Computed values

| compound | space group | case | theory | remark | result |
|---|---|---|---|---|---|
| 3C-CSi | - | substitutional strontium impurity at the carbon site (SrC) | HSE | not converged with the cell's size; a charge may not be stable | trap level Et − Ev (3+/2+) 0.89 eV; trap depth Ec − Et (3+/2+) 1.34 eV |
| zinc-blende GeSi | #216 | fluorine interstitial (F_i) | r2SCAN with HSE06 band edges | a lower state may be missing | trap level Et − Ev (+/-) 0.32 eV; trap depth Ec − Et (+/-) 0.78 eV |
| Ta3N5 | Cmcm | interstitial F | DD-RSH-CAM | a lower state may be missing; the guest may have taken a host atom's site; this method missed its lab check | trap level Et − Ev (3+/+) 1.00 eV; trap depth Ec − Et (3+/+) 1.30 eV; trap level Et − Ev (+/-) 1.42 eV; trap depth Ec − Et (+/-) 0.88 eV |
| Sb replacing one Ge atom in isolated 1L puckered GeSe | - | - | rev-vdW-DF2 | such values missed their lab check | trap level Et − Ev (+/-) 0.73 eV; trap depth Ec − Et (+/-) 0.46 eV; ε(+1/-1) − E_vac -3.99 eV |
| wurtzite OZn | - | substitutional manganese impurity at the zinc site (MnZn), lowest-energy configuration for each charge state | r²SCAN | not checked against measurements | trap level Et − Ev (+/0) 0.58 eV; ∂(ε(+1/0) − E_VBM)/∂P 2 meV/GPa; pressure coefficient of the (+1/0) transition level relative to the conduction band, as depth below the CBM 8 meV/GPa |
| monoclinic O2Zr | - | substitutional iridium impurity at the zirconium site (IrZr) | HSE | spin-orbit coupling matters here, and is left out; less sure for a partly filled d or f shell; the host's gap may be too narrow | trap level Et − Ev (2+/+) 1.14 eV; trap depth Ec − Et (2+/+) 4.12 eV; trap level Et − Ev (+/0) 1.73 eV; trap depth Ec − Et (+/0) 3.54 eV; trap level Et − Ev (0/-) 2.61 eV; trap depth Ec − Et (0/-) 2.66 eV |
| corundum-type Ga2O3 | - | titanium interstitial (Ti_i) | DD-RSH-CAM | a lower state may be missing; less sure for a partly filled d or f shell; the host's gap may be too wide; this method missed its lab check | trap level Et − Ev (3+/2+) 4.83 eV; trap depth Ec − Et (3+/2+) 1.07 eV |
| 2H-MoS2 | P63/mmc | Fe on Mo's site | r2SCAN+rVV10 with HSE06 band edges | less sure for a partly filled d or f shell; this method missed its lab check | trap level Et − Ev (+/0) 0.21 eV; trap depth Ec − Et (+/0) 1.27 eV; trap level Et − Ev (0/-) 0.73 eV; trap depth Ec − Et (0/-) 0.75 eV |
| monoclinic HfO2 | - | hydrogen interstitial (H_i) | r2SCAN with HSE06 band edges | a lower state may be missing; the host's gap may be too narrow | trap level Et − Ev (+/-) 3.91 eV; trap depth Ec − Et (+/-) 1.78 eV |
| O6Pb2TiZr | #160 | substitutional molybdenum impurity at the lead site (MoPb), site 3a, first coordination shell 9 × O, average site–O distance 2.77 Å | r2SCAN with HSE06 band edges | a lower state may be missing; less sure for a partly filled d or f shell; the carriers may be the host's own; a charge may not be stable; the host's gap is unsure | trap level Et − Ev (2-/3-) 3.46 eV; trap depth Ec − Et (2-/3-) 0.42 eV; trap level Et − Ev (3-/4-) 3.47 eV; trap depth Ec − Et (3-/4-) 0.41 eV |
| InGaZnO4 | P2/m | W on In's site next to interstitial O, with its cations ordered, in its lowest form at each charge | HSE | not checked against measurements | trap level Et − Ev (3+/+) 1.48 eV; ∂(ε(+3/+1) − E_VBM)/∂P -21 meV/GPa; pressure coefficient of the (+3/+1) transition level relative to the conduction band, as depth below the CBM 44 meV/GPa |
| As on Sn's site in free-standing monolayer 1T-SnS2 | - | - | dielectric-dependent range-separated hybrid r2SCAN | such values missed their lab check | trap level Et − Ev (+/0) 1.42 eV; trap depth Ec − Et (+/0) 2.17 eV; ε(+1/0) − E_vac -6.61 eV; trap level Et − Ev (0/-) 2.13 eV; trap depth Ec − Et (0/-) 1.46 eV; ε(0/-1) − E_vac -5.90 eV |